Computed values

Al3PAsSb (space group Cm), (010) surface, 4.1 Å film
functional: DFT-PBE
E_vac − E_VBM: 5.38 eV

(11-20)-oriented rhombohedral Cs2BrCl surface (space group R-3m), film 5.0 angstroms in thickness
functional: DFT-PBE
E_vac − E_VBM: 5.51 eV

(010)-oriented monoclinic TaAlO4 surface (space group C2/c), film 15.0 angstroms in thickness
functional: DFT-PBEsol
E_vac − E_VBM: 7.03 eV

berndtite (SnS2) (space group P-3m1), sheet, 2 layers thick
functional: TPSS
E_vac − E_VBM: 6.79 eV
observed: SnS2 (P-3m1): ionisation energy 6.44 eV (single crystal, 300 K, slight surface contamination, possible band bending, XPS)

(110)-oriented ferroelectric NaNO2 surface, film 14.8 angstroms in thickness
functional: DFT-PBE
E_vac − E_VBM: 5.62 eV

(11-20)-oriented hexagonal WO3 surface (space group P6/mmm), film 8.7 angstroms in thickness
functional: DFT-PBE
E_vac − E_VBM: 6.89 eV

(001)-oriented monoclinic GeSiO4 surface (space group P21/c), film 9.4 angstroms in thickness
functional: DFT-r2SCAN
E_vac − E_VBM: 7.52 eV

(100)-oriented tetragonal Na3K2Cl5 surface (space group I4/mmm), film 4.2 angstroms in thickness
functional: PBE+D3
E_vac − E_VBM: 6.28 eV

(010)-oriented monoclinic SnGe2SeTe2 surface (space group Cm), film 6.3 angstroms in thickness
functional: DFT-PBE
E_vac − E_VBM: 4.83 eV

(0001)-oriented hexagonal Gd2O3 surface (space group P-3m1), film 5.8 angstroms in thickness
functional: DFT-PBEsol
E_vac − E_VBM: 5.82 eV

(110)-oriented zinc blende CdS surface, film 8.2 angstroms in thickness
functional: PBE+D3
E_vac − E_VBM: 5.92 eV
observed: CdS (phase not stated): ionisation energy 6.7 eV (single crystal, (110) face, 1x1 surface)

(110)-oriented tetragonal Pb3S2Se surface (space group I4/mmm), film 6.0 angstroms in thickness
functional: DFT (LDA)
E_vac − E_VBM: 4.64 eV

Mg3ZnO4 (space group R-3m), (11-20) surface, 4.5 Å film
functional: HSEsol
E_vac − E_VBM: 5.15 eV

AgBiOCl2 (space group Cmcm), sheet, 1 layer
functional: r²SCAN+rVV10
E_vac − E_VBM: 4.98 eV

(11-20)-oriented rhombohedral In5P3AsSb surface (space group R3m), film 4.3 angstroms in thickness
functional: DFT-PBE
E_vac − E_VBM: 5.20 eV

(110)-oriented tetragonal LiPN2 surface (space group I-42d), film 6.4 angstroms in thickness
functional: PBE+D3(BJ)
E_vac − E_VBM: 5.93 eV